* PbMgBa₆O₂ [Fm-3m]: DFT-r2SCAN electronic density of states near the Fermi level (within about 0.2 eV) 0.872 states/eV per atom
* PtTi₃S₈ [R-3m], +1.5% isotropic strain within the (0001) plane: evGW@r2SCAN theoretical band gap 1.37 eV
* Rb2GeH5F [I4mm]: DFT-PBEsol V/N 15.2 A^3/atom
* VPd3 [Pm-3m]: DFT-r2SCAN a-axis length 3.877 angstrom, mass per unit volume 10.55 g/cc, average nearest-neighbor distance ⟨d_NN⟩ 2.741 angstrom, minimum distance from Pd to its nearest neighbors 2.741 angstrom, d_max from Pd to its first coordination shell 2.741 angstrom
* KHgN3O6 [R3]: DFT-PBEsol mass per unit volume 3.889 g/cc, average nearest-neighbor distance ⟨d_NN⟩ 1.514 angstrom, a-axis length 7.701 angstrom, mean Hg-site bond distance (CN = 9) 2.558 angstrom
* Ag₂CaS₂ [I4₁/amd]: DFT-PBEsol heat of formation -0.86 eV atom⁻¹
* Fe₃Pd₂Co₂ [I4mm]: DFT-r2SCAN electronic density of states near the Fermi level (within about 0.2 eV) 0.499 states/eV per atom, spin polarization around the Fermi energy -54.60 %, maximum local spin moment 3.106 μB
* Ga₄CaO₇ [C2/c], ε_[100] = +2.4%, uniaxial: DFT-PBEsol (remark: doubtful) hole effective mass (harmonic mean over directions) 1.643 mₑ